Crystal	Symmetry	Case	Functional	Remark	Result
LaPdCuZn	R3m	-	r2SCAN meta-GGA	-	near-Fermi-level density of states (DOS, window half-width ≈ 0.2 eV) 0.581 states/eV per atom; average v<sub>F</sub> 5.151 10⁵ m/s
Pt<sub>2</sub>In<sub>3</sub>	P-3m1	under uniaxial strain of -1.5% in the [0001] direction	optB86b-vdW	-	near-Fermi-level density of states (DOS, window half-width ≈ 0.2 eV) 0.257 states/eV per atom
Y<sub>4</sub>HfRh<sub>5</sub>	P4/mmm	-	DFT-LDA	-	near-Fermi-level density of states (DOS, window half-width ≈ 0.2 eV) 0.500 states/eV per atom
Pt<sub>4</sub>BSi	C2/m	-	HSE06 hybrid DFT	-	near-Fermi-level density of states (DOS, window half-width ≈ 0.2 eV) 0.116 states/eV per atom
LaZnPb	P63mc	-	BLYP	-	near-Fermi-level density of states (DOS, window half-width ≈ 0.2 eV) 0.706 states/eV per atom
SiGe<sub>8</sub>C	R3m	-	v2-sregTM	doubtful: the k-mesh, or the interpolation on it, may be too coarse	near-Fermi-level density of states (DOS, window half-width ≈ 0.2 eV) 0.064 states/eV per atom
ScCrIr<sub>6</sub>	P4/mmm	-	DFT-LDA	-	near-Fermi-level density of states (DOS, window half-width ≈ 0.2 eV) 0.656 states/eV per atom; Hill-averaged shear modulus G<sub>H</sub> 190.0 GPa; modulus of elasticity (Hill average) 477.7 GPa; elastic stiffness c11 585.6 GPa; elastic stiffness c12 127.9 GPa; elastic stiffness c13 254.3 GPa
Gd<sub>2</sub>Li<sub>2</sub>In	P4/mbm	-	DFT (PBEsol)	-	near-Fermi-level density of states (DOS, window half-width ≈ 0.2 eV) 0.962 states/eV per atom; spin polarization near the Fermi level -7.76 %; Hill-averaged shear modulus G<sub>H</sub> 15.38 GPa; modulus of elasticity (Hill average) 40.49 GPa; elastic stiffness c11 47.53 GPa; elastic stiffness c12 36.25 GPa